Relaxed structures from a DFT study of AlH(CH3)2 adsorbed on Al/Cu-terminated θ-CuAl2(101)

They can include metastable forms and reference structures, such as a clean host or a free molecule. Learned potentials proposed many of the starting structures, and made any amorphous part.

A slab (Al49C2Cu24H7), relaxed in rev-vdW-DF2 with the first 30 atoms held:
82
Lattice="12.0884 0 0 -3.0221 11.6434 0 0 0 25" pbc="T T F"
Al 3.979 2.763 6
Al 10.023 2.763 6
Al 0.957 6.644 6
Al 7.001 6.644 6
Al -2.065 10.525 6
Al 3.979 10.525 6
Cu 0 1.254 6.348
Cu 6.044 1.254 6.348
Cu 3.022 5.135 6.348
Cu 9.066 5.135 6.348
Cu 0 9.016 6.348
Cu 6.044 9.016 6.348
Al 0.957 3.626 6.696
Al 7.001 3.626 6.696
Al 3.979 7.507 6.696
Al 10.023 7.507 6.696
Al 0.957 11.388 6.696
Al 7.001 11.388 6.696
Al 2.065 1.235 7.896
Al 8.11 1.235 7.896
Al -0.957 5.116 7.896
Al 5.088 5.116 7.896
Al 2.065 8.997 7.896
Al 8.11 8.997 7.896
Cu 3.022 3.607 8.244
Cu 9.066 3.607 8.244
Cu 0 7.488 8.244
Cu 6.044 7.488 8.244
Cu 3.022 11.369 8.244
Cu 9.066 11.369 8.244
Al 5.062 2.067 8.575
Al 11.11 2.082 8.589
Al 2.049 5.959 8.593
Al 8.075 5.958 8.595
Al -0.976 9.842 8.589
Al 5.082 9.86 8.58
Al 7.02 3.54 9.711
Al 10.025 7.441 9.75
Al 3.971 7.497 9.711
Al 0.967 3.556 9.763
Al 0.971 11.328 9.751
Al 7.021 11.331 9.759
Cu 9.055 2.032 10.149
Cu -0.027 5.918 10.141
Cu 3.002 9.815 10.124
Cu 9.053 9.797 10.145
Cu 3.003 2.024 10.151
Cu 6.015 5.931 10.183
Al 0.964 0.478 10.509
Al 7.016 0.479 10.503
Al 3.988 4.324 10.511
Al 10.038 4.355 10.508
Al 0.962 8.269 10.48
Al 6.998 8.259 10.515
Al 5.046 1.945 11.646
Al 1.996 5.894 11.605
Al 8.081 5.864 11.627
Al 11.084 1.983 11.658
Al -1.009 9.741 11.658
Al 5.022 9.75 11.653
Cu 3.044 0.399 12.04
Cu 9.088 0.402 12.034
Cu 6.103 4.231 11.952
Cu 0.026 4.299 12.032
Cu 3.027 8.222 12.001
Cu 9.084 8.174 12.028
Al 4.644 6.381 12.226
Al 1.644 2.483 12.349
Al -1.358 6.391 12.343
Al 7.703 10.262 12.339
Al 7.717 2.47 12.357
Al 1.663 10.25 12.355
H 4.784 6.327 13.917
Al 3.622 7.734 14.387
H 1.8 5.905 14.793
H 5.84 9.047 14.796
C 2.166 6.794 15.331
C 4.872 8.951 15.311
H 4.448 9.964 15.403
H 1.303 7.466 15.47
H 2.5 6.469 16.33
H 5.072 8.58 16.33

A slab (Al49C2Cu24H7), relaxed in rev-vdW-DF2 with the first 30 atoms held:
82
Lattice="12.0884 0 0 -3.0221 11.6434 0 0 0 25" pbc="T T F"
Al 3.979 2.763 6
Al 10.023 2.763 6
Al 0.957 6.644 6
Al 7.001 6.644 6
Al -2.065 10.525 6
Al 3.979 10.525 6
Cu 0 1.254 6.348
Cu 6.044 1.254 6.348
Cu 3.022 5.135 6.348
Cu 9.066 5.135 6.348
Cu 0 9.016 6.348
Cu 6.044 9.016 6.348
Al 0.957 3.626 6.696
Al 7.001 3.626 6.696
Al 3.979 7.507 6.696
Al 10.023 7.507 6.696
Al 0.957 11.388 6.696
Al 7.001 11.388 6.696
Al 2.065 1.235 7.896
Al 8.11 1.235 7.896
Al -0.957 5.116 7.896
Al 5.088 5.116 7.896
Al 2.065 8.997 7.896
Al 8.11 8.997 7.896
Cu 3.022 3.607 8.244
Cu 9.066 3.607 8.244
Cu 0 7.488 8.244
Cu 6.044 7.488 8.244
Cu 3.022 11.369 8.244
Cu 9.066 11.369 8.244
Al 5.072 2.078 8.593
Al 11.098 2.077 8.595
Al 2.046 5.961 8.589
Al 8.104 5.979 8.581
Al -0.978 9.844 8.59
Al 5.061 9.83 8.575
Al 0.959 3.56 9.75
Al 6.994 3.616 9.712
Al 7.02 11.303 9.711
Al 3.993 7.447 9.751
Al 10.043 7.451 9.758
Al 0.968 11.318 9.764
Cu 2.996 2.037 10.141
Cu -0.013 5.916 10.144
Cu 6.025 5.934 10.123
Cu 9.055 9.794 10.149
Cu 9.037 2.05 10.183
Cu 3.003 9.787 10.152
Al 7.011 0.442 10.511
Al 0.972 0.474 10.508
Al 3.986 4.388 10.481
Al 10.02 4.379 10.516
Al 0.964 8.24 10.509
Al 7.017 8.241 10.503
Al 5.018 2.013 11.607
Al 11.103 1.983 11.627
Al 5.046 9.707 11.646
Al 2.014 5.86 11.658
Al 8.045 5.869 11.655
Al -1.005 9.745 11.658
Cu 9.125 0.349 11.951
Cu 3.048 0.418 12.033
Cu 0.017 4.294 12.028
Cu 6.052 4.342 12.003
Cu 3.044 8.162 12.041
Cu 9.088 8.165 12.034
Al 7.664 2.497 12.226
Al 1.664 2.51 12.344
Al -1.362 6.383 12.337
Al 1.644 10.245 12.35
Al 4.687 6.372 12.355
Al 7.717 10.232 12.357
H 7.819 2.453 13.916
Al 6.683 3.881 14.386
H 4.836 2.088 14.823
H 8.941 5.131 14.774
C 7.965 5.084 15.284
H 7.578 6.114 15.345
C 5.225 2.97 15.355
H 4.378 3.658 15.507
H 5.569 2.64 16.349
H 8.145 4.734 16.314

A slab (Al49C2Cu24H7), relaxed in rev-vdW-DF2 with the first 30 atoms held:
82
Lattice="12.0884 0 0 -3.0221 11.6434 0 0 0 25" pbc="T T F"
Al 3.979 2.763 6
Al 10.023 2.763 6
Al 0.957 6.644 6
Al 7.001 6.644 6
Al -2.065 10.525 6
Al 3.979 10.525 6
Cu 0 1.254 6.348
Cu 6.044 1.254 6.348
Cu 3.022 5.135 6.348
Cu 9.066 5.135 6.348
Cu 0 9.016 6.348
Cu 6.044 9.016 6.348
Al 0.957 3.626 6.696
Al 7.001 3.626 6.696
Al 3.979 7.507 6.696
Al 10.023 7.507 6.696
Al 0.957 11.388 6.696
Al 7.001 11.388 6.696
Al 2.065 1.235 7.896
Al 8.11 1.235 7.896
Al -0.957 5.116 7.896
Al 5.088 5.116 7.896
Al 2.065 8.997 7.896
Al 8.11 8.997 7.896
Cu 3.022 3.607 8.244
Cu 9.066 3.607 8.244
Cu 0 7.488 8.244
Cu 6.044 7.488 8.244
Cu 3.022 11.369 8.244
Cu 9.066 11.369 8.244
Al 5.058 2.067 8.569
Al 11.115 2.085 8.582
Al 2.063 5.96 8.621
Al 8.087 5.965 8.591
Al -0.974 9.841 8.587
Al 5.079 9.852 8.591
Al 7.01 3.551 9.71
Al 3.994 7.488 9.739
Al 0.963 3.559 9.759
Al 10.033 7.444 9.752
Al 0.967 11.322 9.759
Al 7.024 11.324 9.766
Cu 2.998 2.033 10.148
Cu 9.063 2.031 10.14
Cu -0.017 5.919 10.147
Cu 3.001 9.808 10.129
Cu 9.055 9.798 10.147
Cu 6.01 5.939 10.167
Al 0.961 0.481 10.508
Al 7.024 0.462 10.5
Al 3.981 4.35 10.511
Al 10.033 4.365 10.506
Al 0.956 8.263 10.49
Al 7.007 8.259 10.513
Al 5.045 1.957 11.601
Al 8.07 5.869 11.623
Al 11.085 1.988 11.657
Al 2.001 5.883 11.668
Al -1.005 9.748 11.66
Al 5.026 9.744 11.661
Cu 6.107 4.26 11.949
Cu 3.04 0.412 12.035
Cu 9.089 0.41 12.034
Cu 0.016 4.298 12.035
Cu 3.023 8.191 11.991
Cu 9.085 8.175 12.03
Al 1.642 2.493 12.344
Al 7.709 2.49 12.303
Al -1.36 6.389 12.344
Al 4.648 6.38 12.329
Al 1.662 10.266 12.348
Al 7.699 10.258 12.351
H 4.96 6.319 14.006
Al 5.949 4.842 14.381
H 3.742 3.498 14.666
H 7.926 6.505 14.775
C 4.66 3.636 15.261
C 7.517 5.621 15.289
H 5.1 2.638 15.417
H 8.331 4.884 15.375
H 4.365 4.031 16.247
H 7.237 5.93 16.31

A slab (Al49C2Cu24H7), relaxed in rev-vdW-DF2 with the first 30 atoms held:
82
Lattice="12.0884 0 0 -3.0221 11.6434 0 0 0 25" pbc="T T F"
Al 3.979 2.763 6
Al 10.023 2.763 6
Al 0.957 6.644 6
Al 7.001 6.644 6
Al -2.065 10.525 6
Al 3.979 10.525 6
Cu 0 1.254 6.348
Cu 6.044 1.254 6.348
Cu 3.022 5.135 6.348
Cu 9.066 5.135 6.348
Cu 0 9.016 6.348
Cu 6.044 9.016 6.348
Al 0.957 3.626 6.696
Al 7.001 3.626 6.696
Al 3.979 7.507 6.696
Al 10.023 7.507 6.696
Al 0.957 11.388 6.696
Al 7.001 11.388 6.696
Al 2.065 1.235 7.896
Al 8.11 1.235 7.896
Al -0.957 5.116 7.896
Al 5.088 5.116 7.896
Al 2.065 8.997 7.896
Al 8.11 8.997 7.896
Cu 3.022 3.607 8.244
Cu 9.066 3.607 8.244
Cu 0 7.488 8.244
Cu 6.044 7.488 8.244
Cu 3.022 11.369 8.244
Cu 9.066 11.369 8.244
Al 5.074 2.088 8.58
Al 11.112 2.087 8.59
Al 2.053 5.965 8.581
Al 8.077 5.956 8.592
Al -0.98 9.835 8.593
Al 5.055 9.841 8.58
Al 7.011 11.329 9.75
Al 0.951 11.362 9.7
Al 0.972 3.553 9.759
Al 7.011 3.568 9.751
Al 10.023 7.438 9.752
Al 3.987 7.453 9.774
Cu 9.052 2.04 10.143
Cu -0.03 5.912 10.133
Cu 9.049 9.799 10.147
Cu 3.01 2.037 10.156
Cu 6.02 5.925 10.163
Cu 2.987 9.811 10.158
Al 0.974 0.483 10.51
Al 6.994 0.504 10.506
Al 4.016 4.337 10.495
Al 10.024 4.368 10.507
Al 0.958 8.247 10.472
Al 7.021 8.233 10.513
Al 5.086 9.793 11.536
Al 11.09 1.988 11.647
Al 2.015 5.835 11.557
Al 5.04 1.972 11.663
Al 8.062 5.864 11.659
Al -1.009 9.74 11.666
Cu 3.025 0.427 12.046
Cu 9.1 0.426 12.028
Cu 0.016 4.3 12.026
Cu 6.085 4.266 12.033
Cu 9.086 8.177 12.033
Cu 3.037 8.192 12.056
Al 1.646 10.323 12.25
Al 4.679 6.307 12.307
Al -1.366 6.387 12.339
Al 7.719 10.281 12.342
Al 1.651 2.508 12.358
Al 7.718 2.494 12.352
H 2.42 8.901 13.428
Al 3.5 7.61 14.467
H 1.462 5.988 14.707
H 5.37 9.4 14.799
C 2.194 6.457 15.382
C 4.781 8.736 15.45
H 2.707 5.647 15.926
H 5.491 8.111 16.015
H 1.633 7.046 16.128
H 4.248 9.368 16.18

A slab (Al49C2Cu24H7), relaxed in rev-vdW-DF2 with the first 30 atoms held:
82
Lattice="12.0884 0 0 -3.0221 11.6434 0 0 0 25" pbc="T T F"
Al 3.979 2.763 6
Al 10.023 2.763 6
Al 0.957 6.644 6
Al 7.001 6.644 6
Al -2.065 10.525 6
Al 3.979 10.525 6
Cu 0 1.254 6.348
Cu 6.044 1.254 6.348
Cu 3.022 5.135 6.348
Cu 9.066 5.135 6.348
Cu 0 9.016 6.348
Cu 6.044 9.016 6.348
Al 0.957 3.626 6.696
Al 7.001 3.626 6.696
Al 3.979 7.507 6.696
Al 10.023 7.507 6.696
Al 0.957 11.388 6.696
Al 7.001 11.388 6.696
Al 2.065 1.235 7.896
Al 8.11 1.235 7.896
Al -0.957 5.116 7.896
Al 5.088 5.116 7.896
Al 2.065 8.997 7.896
Al 8.11 8.997 7.896
Cu 3.022 3.607 8.244
Cu 9.066 3.607 8.244
Cu 0 7.488 8.244
Cu 6.044 7.488 8.244
Cu 3.022 11.369 8.244
Cu 9.066 11.369 8.244
Al 5.075 2.09 8.585
Al 11.111 2.084 8.594
Al 2.039 5.959 8.575
Al 8.091 5.961 8.586
Al -0.986 9.826 8.586
Al 5.052 9.844 8.587
Al 7.015 3.57 9.741
Al 3.993 7.433 9.707
Al 6.995 11.326 9.746
Al 0.934 11.364 9.697
Al 0.979 3.576 9.754
Al 10.032 7.438 9.762
Cu 9.037 2.028 10.131
Cu 3.028 2.056 10.149
Cu -0.018 5.914 10.147
Cu 6.029 5.912 10.141
Cu 9.031 9.793 10.138
Cu 2.987 9.84 10.187
Al 0.917 0.501 10.468
Al 4.008 4.333 10.545
Al 10.029 4.364 10.503
Al 0.959 8.246 10.531
Al 7.026 8.225 10.501
Al 6.902 0.564 10.575
Al 2.026 5.845 11.628
Al -1.018 9.741 11.626
Al 5.079 9.75 11.561
Al 11.05 1.995 11.666
Al 8.073 5.87 11.654
Cu 2.931 0.389 11.934
Al 4.991 2.02 11.922
Cu 3.064 8.138 11.935
Cu 9.063 0.418 12.023
Cu 0.017 4.293 12.036
Cu 6.087 4.315 12.031
Cu 9.085 8.182 12.039
Al 1.623 2.471 12.328
Al 7.788 2.586 12.321
Al -1.357 6.388 12.345
Al 4.69 6.378 12.34
Al 7.704 10.282 12.335
Al 1.749 10.441 12.288
H 4.99 1.847 13.786
H 3.55 10.701 13.977
Al 3.89 0.588 14.102
C 2.489 10.635 14.275
H 2.287 9.616 14.645
H 2.451 11.266 15.187
C 3.021 0.596 15.859
H 2.266 1.394 15.912
H -0.519 11.283 16.033
H 3.739 0.749 16.68
